DFT results

Calculations on cubic CdO2 (space group Pa-3) with DFT (r2SCAN) yield a shear modulus of 39 GPa and a Young's modulus of 107 GPa.